Within hybrid DFT (HSE06), AgBi5Nb4O18 in No. 8 is found to have a computed energy band gap of 3.45 eV. Within DFT (r2SCAN), ScIrO4 in No. 13 is found to have an elastic shear modulus of 74 GPa and an E of 197 GPa.